Simulation summary

Crystal; Space group; Case; Theory; Result
Cu2HgHfTe4; P-42m; -; HSEsol; average volume per atom 28.9 Å3/atom
Be3Cu2S4; P-43m; -; DFT (PBE); formation enthalpy -0.58 eV per atom
CsAu2As; Fd-3m; -; r2SCAN meta-GGA; formation enthalpy -0.36 eV per atom
TcOs; P-6m2; -; r2SCAN meta-GGA; "volumetric mass density 16.99 g/cm3; cohesive energy 7.28 eV per atom; DOS(EF) 0.70 per eV per atom"
EuTe2; Pnma; -; DFT (PBE); computed Eg^dir 0.11 eV
Cs3SbS3; P213; -; HSEsol; "computed Eg^dir 3.54 eV; computed Eg^SOC 3.43 eV; volumetric mass density 3.85 g/cm3; energy above the convex hull of competing phases -82 meV per atom"
MoF3; R-3c; -; r2SCAN meta-GGA; net magnetic moment μ 0.00 μB/atom
YbBe2P2; P-3m1; no spin; r2SCAN meta-GGA; formation enthalpy -0.90 eV per atom
MoO8P2; P1; -; r2SCANh; net magnetic moment μ 0.00 μB/atom
Y4La2O9; C2/m; -; DFT (PBE); computed Eg^dir 3.99 eV
Pt12Gd2B5; Cm; -; r2SCAN meta-GGA; "volumetric mass density 16.09 g/cm3; energy above the convex hull of competing phases 31 meV per atom; cohesive energy 6.26 eV per atom; DOS(EF) 0.24 per eV per atom"
AlMg2KTe4; I-42m; -; HSE06 hybrid DFT; computed energy band gap 2.29 eV